MACE-MPA-0 (machine-learned potential) predicts that Ta4VN5 in P-6m2 (+1.6% biaxial strain in the (0001) plane) has an energy relative to the unstrained cell of 11.97 meV/atom and a mean in-plane stress, positive in tension of 11.33 GPa. MACE-MPA-0 (machine-learned potential) gives PtCu₂Al₃ in P4/mmm, No. 123 (+1.12% shear deformation between [001] and [100]) an energy relative to the unstrained cell of 0.416 meV/atom and a shear stress of 0.867 GPa.